Computed values

- hydroxylated (101) face of α-cristobalite SiO<sub>2</sub> with 4.9 OH nm⁻² present as single silanols, band of the antisymmetric C-H stretch of CH2 bonded to C and Zn (mixed with the antisymmetric C-H stretch of CH3 bonded to C; one mode per cell) at the reacting site after the step Hf-O-H* + ZnEt2 → Hf-O-ZnEt* + C2H6 (earlier: HfCl4 binds at O-H and loses Cl as HCl, then H2O replaces the grafted group's Cl with OH, releasing HCl (three times)), cell covering 1.6 square nanometres: r²SCAN+rVV10 (remark: the product may have lower forms) mean length of the bonds involved in the stretch 1.096 Å, axial component of the bond's Cartesian interatomic force constant 29.4 eV/Å², participation of the named motion in the band 51 %